First-principles data

MACE-MPA-0 (machine-learned potential) predicts that AgAlO₂ (space group R3m) has a formation enthalpy of -2.00 eV/atom.
PBE+rVV10L gives Fe₂IrNi₅ (space group I4/mmm) (remark: doubtful: it includes the strain energy of another functional's geometry) a formation enthalpy of -0.07 eV/atom.
PBE predicts that Ru₃Ir (space group Pmm2) has a formation enthalpy of -0.05 eV/atom.
LDA predicts that Sr₃ZrTi₂O₉ (space group Cmmm) has a formation enthalpy of -3.60 eV/atom.
LDA predicts that MoVS2Te2 (space group P-6m2) (remark: doubtful: it includes the strain energy of another functional's geometry) has a formation enthalpy of -0.69 eV/atom.
rev-vdW-DF2 gives ordered PbS₀.₂₅Se₀.₆₂₅Te₀.₁₂₅ (space group Pm) a formation enthalpy of -0.56 eV/atom.
WC gives MgSnSeTe (space group R3m) a formation enthalpy of -0.72 eV/atom.
r²SCAN+D3(BJ)-ATM gives ordered Hf₀.₅Zr₀.₅O₂ (space group Cmmm) a formation enthalpy of -3.75 eV/atom.